Calculated properties

## InGaZnO₄ (amorphous, bare surface), C atom (in C4H10In; bonded to 3 H and C; one of 2 alike) of reacted InEt3 (split into C4H10In (on O) and C2H5 (on In)), adsorbate coverage of 0.86 per nm²
HSE06 ΔSCF on r²SCAN+rVV10 geometries results
remark: not checked against measurements; one small patch, and a learned potential made the glass; other products may be lower
core-level C 1s binding-energy shift (relative to C bonded to 3 H and C in gaseous InEt3): 0.38 eV

## elementary step CH₃C(CH₂)N* + * → CH₃C(CH)N* + H* on Al₃Ta(110) with Al termination
RPBE//rev-vdW-DF2 results
remark: not checked against measurements
ΔE_rxn (species adsorbed separately): 0.39 eV

## clean (110) surface of tungsten, reaction HfCp(OMe)3 → C8H13HfO3* + H* (by C-H scission; HfCp(OMe)3 = (cyclopentadienyl)trimethoxohafnium) at a full inhibitor layer of bis(dimethylamino)dimethylsilane (bound by SiMe2(NMe2)2 → SiC4H12N* + C2H6N*; 1.3 per nm²), less one molecule per cell,, 10 Pa gas pressure, 1.48 nm² cell
transition-state theory on rev-vdW-DF2//r²SCAN+rVV10 results
remark: not checked against measurements; with estimated vibrations
log10(net TOF / s⁻¹) at 150 °C, without competing reactions: 4.1
log10(net TOF / s⁻¹) at 250 °C, without competing reactions: 4.1
log10(net TOF / s⁻¹) at 350 °C, without competing reactions: 4.1

## methylated amorphous SiO2 (a model of SiOCH), with 2.8 Si-CH3 and 1.4 OH per nm², reaction OH* + Hhfac → hfac* + H2O (Hhfac = hexafluoroacetylacetone (enol)), 1.45 nm² cell
rev-vdW-DF2//r²SCAN+rVV10 results
remark: r2SCAN+rVV10 missed its lab check on barriers; one patch of a glass that a learned potential made; the slab may have a lower form
transition-state energy relative to the adsorbed state: 1.18 eV
transition-state energy relative to the separated reactants: 0.44 eV

## the transition state of the gas-phase reaction HfI4 + cyclo[NHSiH2NHSiH2] → Hf(cyclo[NSiH2NHSiH2])I3 + HI, singlet path; second reactant: a molecular model of a silazane ring of two Si; surface modeled: silicon nitride
ωB97X-D3(BJ) results
length of the Hf-I bond being cleaved: 3.21 Å
Mayer bond order of the breaking Hf–I bond: 0.37
length of the H-N bond being cleaved: 1.70 Å
Mayer bond order of the breaking H–N bond: 0.10
length of the developing hafnium–nitrogen bond: 2.02 Å
Mayer bond order of the forming Hf-N bond: 1.01

## a-Ga-Zn-O (cation ratio Ga:Zn = 1:1), Ga atom (bonded to 4 O at 1.83 to 1.87 Å) (the lower in coupling of 2 such), quenched sample no. 1, free of defects
r2SCAN results
remark: such values missed their lab check; a learned potential made the glass
gallium-71 quadrupolar coupling C_Q: -14.0 MHz
electric field gradient asymmetry parameter: 0.65

## CHC(C)O adsorbed on Rh(211) precovered with 5.6 O per nm², 1.07 nm² cell
rev-vdW-DF2 results
remark: the search may have missed a lower arrangement of the layer
net Bader charge of the adsorbate: -0.48 e
ΔΦ (after minus before adsorption): 0.32 eV
ω_max of the adsorbate (harmonic): 2984 1/cm

## loss of Br⁺ from gas-phase ReBr₂⁺ leaving neutral ReBr
ωB97M-V//ωB97X-D3(BJ) results
remark: not checked against measurements; a ground state's spin is unsure
dissociation energy D_0: 7.00 eV

## amorphous MoO3 with 4.1 OH per nm² (a model of molybdenum's native oxide), reaction O-H* + MoF6 → O-MoF5* + HF, 1.46 nm² cell, gas at 10 Pa
transition-state theory on rev-vdW-DF2//r²SCAN+rVV10 results
remark: this method missed its lab check on sticking probabilities; a higher saddle may lie on the way; an unconfirmed saddle; an upper limit; from a constrained structure, not a true saddle; one patch of a glass that a learned potential made
log10(net TOF / s⁻¹) at 150 °C, without competing reactions: -10.6
log10(net TOF / s⁻¹) at 250 °C, without competing reactions: -8.6
log10(net TOF / s⁻¹) at 350 °C, without competing reactions: -7.2
log10(net TOF / s⁻¹) at 450 °C, without competing reactions: -6.1

## cobalt interstitial embedded in the layer of an unsupported 2H-WSe₂ monolayer
r²SCAN+rVV10 results
stable charge state at midgap Fermi level: 0.00 e

## monoclinic Ca2 Ge1 Pt2 (No. 15), r2SCAN-optimized geometry with lattice parameters b < c < a
LAK + Boltzmann transport with a constant mean free path results
remark: not checked against measurements
transverse orbital magnetoresistance ratio averaged over three axes for field times mean free path of 100 T nm: 1.9 %
transverse orbital magnetoresistance ratio averaged over three axes for field times mean free path of 1000 T nm: 52 %
orbital Δρ∥/ρ0 averaged over three axes at Bℓ = 100 T·nm: 1.2 %
orbital Δρ∥/ρ0 averaged over three axes at Bℓ = 1000 T·nm: 31 %

## gas-phase dissociative ionization e⁻ + TiCpH3 → TiCpH2⁺ (rearranged) + H + 2 e⁻
r²SCAN-D4//ωB97X-D3(BJ) results
remark: not checked against measurements
thermodynamic threshold energy at 0 K: 8.81 eV

## hydrogenated amorphous silicon carbonitride (a-SiCN:H, 39 at.% H, Si₃₆N₂₂C₂₈H₅₄ cell), one H2O molecule, bottleneck of one cell, d(center–nearest atom) = 1.24 Å in the unperturbed host, guest–host d_min = 1.76 Å for H···N
r²SCAN+rVV10 results
remark: the glass is a bond-switching model; for the intact gas, which may also react with the glass
hop distance over the barrier: 3.8 Å
max net atomic shift over the hop (glass atoms only): 1.8 Å
ETS − E(shallower site) for that single hop at coarser settings: 0.20 eV
single-hop migration barrier from the deeper site (coarser settings): 1.35 eV

## reaction Al(C2H5)3* → Al(C2H5)2* + C2H5* on Al-terminated θ-CuAl2(001) precovered with 2.2 dmap per nm², 1.83 nm² cell, dmap: 1-dimethylamino-2-propoxide
rev-vdW-DF2 results
remark: this method missed its lab check on clean surfaces' barriers; the surface itself rearranges; it may split as it lands; the layer rearranges into a higher form than its reference, and a lower one may exist
activation barrier relative to the adsorbed reactant: 0.99 eV

## amorphous multicomponent oxide with In, Ga and Zn cations in a mole ratio of 2:1:2, In atom (with a share of the trapped electrons; neighbours O at 2.17, 2.24, 2.24 and 2.30 Å; nearest metal Zn at 2.71 Å; 3.9 Å from the defect) at interstitial H (charge -1; as a hydroxyl; nearest metals In at 2.6 Å, Zn at 2.7 Å, In at 2.7 Å, In at 2.7 Å and In at 2.8 Å)
HSE06 on r²SCAN geometries results
remark: such values missed their lab check, which had only other elements; a learned potential made the glass; it may ionize in a larger cell; metals trap two of the electrons, and in HSE06 such forms are almost never as stable as charge +1; includes a lasting rearrangement of the glass
nuclear quadrupole interaction constant C_Q(¹¹⁵In): -284 MHz
electric field gradient asymmetry parameter: 0.48

## electron-impact dissociative attachment of CHF₂CF₂CHF₂ gas forming CHF₂CFCHF₂ and F⁻, parent molecule: 1,1,2,2,3,3-hexafluoropropane
PBE0-D3(BJ)//ωB97X-D3(BJ) results
remark: not checked against measurements
thermodynamic threshold energy at 0 K: 1.61 eV

## amorphous Si₃N₄ with surface NH₂ (4.3 nm⁻²) and NH (4.3 nm⁻²), band of the symmetric N-H stretch of hydrogen-bonded NH2 bonded to Si (mixed with the antisymmetric N-H stretch of weakly hydrogen-bonded NH2 bonded to Si; one mode per cell), in-plane cell area of 1.2 nm²
rev-vdW-DF2 results
remark: such values missed their lab check in r2SCAN+rVV10; one small patch, and a learned potential made the glass
ν̃_harm: 3408 1/cm

## CH₃CH₂CHC on Si-terminated TiSi(210) (b < c < a setting)
RPBE//rev-vdW-DF2 results
remark: the same calculation in rev-vdW-DF2 missed its lab check
E_form using CH₄ gas and H₂ gas as references: 4.58 eV

## gas-phase dissociative ionization e⁻ + GeMe(NMe2) → Ge(NMe2)⁺ + CH3 + 2 e⁻
B2GP-PLYP-D3(BJ)//ωB97X-D3(BJ) results
remark: not checked against measurements
thermodynamic threshold energy at 0 K: 9.04 eV

## Si-I, substitutional Pt impurity (Pt_Si), charge -1, spin 1/2, about C1 symmetry, nucleus: Si with 4 Si at 2.35 to 2.38 Å, 3.76 Å from the atom with the most spin
DD-PBE0 on HSE06 geometries results
remark: not the lowest state that a search found; the ground state is unsure; rough, as it's sensitive to the k-mesh; the isotropic part lacks core polarization
A_iso(²⁹Si): -24.9 MHz
anisotropic part b of the silicon-29 hyperfine interaction (where A∥ = a + 2b): -2.98 MHz

## cubic Pt (No. 225), free-standing [100] NW (diameter 0.63 nm), 8 atoms in one repeat length
PBEsol results
remark: this method missed its lab check on elements' work functions
work function Φ: 5.26 eV

## hexagonal C1 Si1 (No. 186), Al substituting for Si at an a-type threading edge dislocation (TED), 4H stacking, [0001] line with b = 1/3⟨11-20⟩, glide on (11̄00), lowest-energy reconstruction found for the core, single defect per 10.1 Å length of dislocation
r2SCAN results
nearest-neighbour distance of Al in the bulk, charge state -1: 1.98 Å
Löwdin charge of Al in the bulk, charge state -1: 0.83 e

## bare Ru(0001) versus methylated amorphous SiO2 (a model of SiOCH), with 2.8 Si-CH3 and 1.4 OH per nm², initial uptake of bis(2,4-dimethylpentadienyl)ruthenium after the inhibitor (dimethylamino)trimethylsilane (100 Pa; a layer with a one-molecule gap in each cell wherever it stays, which leaves SiOCH with none), precursor at 10 Pa
transition-state theory on r²SCAN+rVV10 (no better than guessing on published processes) results
remark: this method missed its lab check on sticking probabilities; first steps on ideal surfaces, not a film's selectivity; one patch of a glass that a learned potential made; the slab may have a lower form; this approach missed its lab check on selectivity; uptake on Ru(0001) may be too high; uptake on SiOCH may be too low
log10 of the uptake selectivity for Ru(0001) over SiOCH (ratio of rates) at 150 °C: 10.8
log10 of the uptake selectivity for Ru(0001) over SiOCH (ratio of rates) at 250 °C: 9.5
log10 of the uptake selectivity for Ru(0001) over SiOCH (ratio of rates) at 350 °C: 8.7

## gaseous HfCpBr⁻, doublet, anion of: bromo(cyclopentadienyl)hafnium
ωB97M-V//ωB97X-D3(BJ) results
electronic spin-state splitting E_quartet − E_doublet: 0.48 eV

## C on O's site with added H near the interface of amorphous SiO2 on amorphous InGaZnO4 (model 2), 1.7 Å into the amorphous SiO2 from interface 1
HSE06 results
remark: one site in one model; the passivant doesn't stay bonded at the defect; includes a wider rearrangement of the stack; an unsure charge correction; not checked against measurements
binding energy of H relative to a free H atom (positive if bound), Fermi level at the VBM of amorphous InGaZnO₄: 5.88 eV

## amorphous Hf2Si2O5N2, reaction Hf-N + NH3 → Hf-NH2 + H-N of one molecule with one Hf-N bond, at one 2.33 Å bond picked as typical, with the attacked Hf bonded to 6 O and 1 N, and the leaving N to 1 Si and 3 Hf at angles of 90°, 101° and 114° to the bond
transition-state theory on r²SCAN+rVV10 results
remark: not checked against measurements; a learned potential made the glass; other bonds change too; the search is unsure in glasses with a metal; includes the molecule's move from another atom, where it may react more easily; no tunnelling or back reaction
decadic logarithm of the rate coefficient in s⁻¹ for a molecule in the site neighbouring the bond at 400 °C: 3.3
decadic logarithm of the rate coefficient in s⁻¹ for a molecule in the site neighbouring the bond at 900 °C: 7.2

## wurtzite AlN (No. 186), vacancy–Ge defect pair (V_N–Ge_Al), energetically preferred configuration in each charge state
HSE06 results
remark: not checked against measurements
formation energy change ΔE_form of the defect in charge state 0 for a -1.5% hydrostatic change in cell volume: 26 meV
formation energy change ΔE_form of the defect in charge state 0 for a +1.5% hydrostatic change in cell volume: -37 meV
formation energy at -2% (001) biaxial strain relative to the unstrained crystal, q = 0: -431 meV
formation energy at +2% (001) biaxial strain relative to the unstrained crystal, q = 0: 301 meV
strain-induced shift in formation energy for the lowest-energy defect orientation, uniaxial stress along [100], -1% strain, q = 0: -70 meV
strain-induced shift in formation energy for the lowest-energy defect orientation, uniaxial stress along [100], +1% strain, q = 0: 61 meV

## electron-impact dissociative attachment of TiHCl₃ gas forming TiCl₃ and H⁻
B2GP-PLYP-D3(BJ)//ωB97X-D3(BJ) results
remark: not checked against measurements
thermodynamic threshold energy at 0 K: 1.65 eV

## trigonal Ga2 H2 Sr1 (No. 164), r2SCAN-relaxed structure
r²SCAN with spin–orbit coupling results
remark: its Fermi surface is small, so slight doping could change this greatly
vF (Fermi-surface average): 5.32 ×10⁵ m/s

## gas-phase reaction MoOF4 + Si(OOH)(OSiH3)3 → Mo(OOSi(OSiH3)3)(OH)F4, second reactant: a molecular model of a hydroperoxide; surface modeled: silica
PW6B95-D3(BJ)//ωB97X-D3(BJ) results
remark: not checked against measurements
enthalpy change of the reaction at 298 K: 8.8 kJ mol⁻¹

## neutral Mg atom interacting with a neutral Se atom in vacuum, lowest-energy state found, with respect to the isolated atoms
scalar-relativistic Hartree-Fock results
remark: not checked against measurements
interatomic potential at 1.1 Å: 47.65 eV
interatomic potential at 1.2 Å: 33.19 eV
interatomic potential at 1.3 Å: 23.22 eV
interatomic potential at 1.4 Å: 16.03 eV
interatomic potential at 1.5 Å: 10.76 eV
interatomic potential at 1.6 Å: 6.933 eV

## gaseous HfCpH3⁻, doublet, anion of: (cyclopentadienyl)trihydridohafnium
ωB97X-D3(BJ) results
vibrational zero-point energy: 2.668 eV